Simulation summary

compound, space group, case, theory, result
CdInAlTe4, No. 82, -, G₀W₀@r2SCAN, least direct gap by G0W0 from r2SCAN 2.45 eV; excess of the least direct gap over the band gap by G0W0 from r2SCAN 0.00 eV
Ni2AlSi3, No. 224, -, r²SCAN, width of the hyperbolic range of photon energy 0.00 eV; chroma C* 11; lightness L* 71; redness a* 2; yellowness b* -11; least plasma energy over polarisations 6.15 eV
LaPdSb, F-43m, temperature: 300, Boltzmann equation in r2SCAN, "mean lattice thermal conductivity in r2SCAN at 300 K 1.68 W/(m K); lattice thermal conductivity in its worst direction at 300 K by the Boltzmann equation in r2SCAN 1.68 W/(m K); ratio of the best direction's lattice thermal conductivity to the worst's at 300 K by the Boltzmann equation in r2SCAN 1.00; mean width of the phonons, as a share of their frequency, at 300 K by the Boltzmann equation in r2SCAN 2.9 %; share of the lattice thermal conductivity that is tunnelling between modes at 300 K by the Boltzmann equation in r2SCAN 5 %"
Sb3AsO6, No. 1, -, r2SCAN+rVV10, static permittivity 11.3
KICl2, No. 62, -, r2SCAN+rVV10, density 3.25 g/cm³; energy above competing phases 9 meV/atom; cohesive energy 2.55 eV/atom
Pd2CdZn, No. 139, -, r²SCAN, density 10.47 g/cm³; energy above competing phases 50 meV/atom; cohesive energy 3.17 eV/atom; states at Fermi level 0.21 per eV per atom
TlVO2F2, No. 38, -, r²SCAN, volume 14.9 Å³/atom
B2 CoBe, -, -, time-dependent r2SCAN, main peak of electron energy loss by TDDFT 25.5 eV
MgIr2Al, P4/mmm, -, "phonons alone in r2SCAN, at 300 K", mean free path of electrons at 300 K in r2SCAN 50.3 nm
YOsBeH6, No. 216, -, PBEsol, net moment 0.00 μB/atom
BaCd2As2, No. 164, -, r2SCAN+rVV10, density 6.24 g/cm³; energy above competing phases 14 meV/atom; cohesive energy 2.99 eV/atom
ZrV2O6I2, No. 164, -, r²SCAN, energy of formation -2.41 eV/atom
CsBi2ClF6, No. 63, -, r2SCAN+rVV10, energy of formation -2.56 eV/atom
KSeS, No. 122, -, HSE06, calculated band gap 2.17 eV
vacancy-ordered double perovskite Rb2PtBr6, No. 225, -, r²SCAN, density 4.81 g/cm³; energy above competing phases -123 meV/atom; cohesive energy 2.88 eV/atom
Hf2V3Os, No. 194, -, r²SCAN, width of the hyperbolic range of photon energy 0.00 eV; chroma C* 5; lightness L* 82; redness a* 2; yellowness b* 4; least plasma energy over polarisations 2.06 eV